Simulation summary

r²SCAN predicts that N_O in a-InGaZnO₄ (fourfold O site in the pristine host with Zn at 1.91 Å and In at 2.09, 2.18 and 2.27 Å, E_F = E_C, ½N₂ and ½O₂ as references) (remark: a learned potential made the glass; not checked against measurements, and a related check on crystals missed; one site in one model; the holes would rather be in the valence band) has a defect formation energy, q = +1 of 6.48 eV. HISS gives interstitial O in amorphous In-Ga oxide (In:Ga = 2:1) (at a site where it rests at charge 0 as a peroxide ion, with O bonded to In at 2.12 Å, In at 2.19 Å, and O bonded to In at 2.22 Å, In at 2.25 Å, In at 2.35 Å, Fermi level at the conduction band minimum, against ½O2) (remark: a learned potential made the glass; not checked against measurements, and a related check on crystals missed; one site in one model) a defect formation energy, q = 0 of 0.72 eV and a defect formation energy, q = -2 of -1.63 eV. RPBE//rev-vdW-DF2 predicts that SiCl* on Si-precovered Mo(110), 16.9 Si nm⁻² (slab area 1.12 × 10⁻¹⁴ cm² per cell) (remark: the same calculation in rev-vdW-DF2 missed its lab check on clean surfaces; the surface itself rearranges) has a formation energy E_f with respect to gaseous SiH₄, HCl and H₂ of -0.67 eV. RPBE//rev-vdW-DF2 gives MoO(OH)* on Si-terminated Mo₃Si(110) (remark: the same calculation in rev-vdW-DF2 missed its lab check) a ΔE_f (vs. Mo(s), H₂O(g), H₂(g)) of -0.76 eV.